Simulation summary

Task: estimate the PBEsol result for HfWNbC₃ (#107) (remark: without LO-TO splitting).
Answer: highest optical phonon frequency at Γ 673 cm^-1

Q: What does r2SCAN+SOC give for SrAu₂CuSn (#119)?
A: The mean density of states in a window of roughly ±0.2 eV centred on E_F is 0.383 states/eV per atom.

Task: estimate the HSE06 result for Mg3Hf3NiPd5 (Cmm2).
Answer: calculated electronic band gap 0.00 eV

Q: What does MACE-MPA-0 (machine-learned potential) give for PdNiCuSi (I-4m2) (remark: doubtful: the cell is unstable against strain in DFT)?
A: The c11 is 180.5 GPa, the c12 is 185.7 GPa, the c13 is 171.2 GPa, the c33 is 228.2 GPa and the c44 is 59.50 GPa.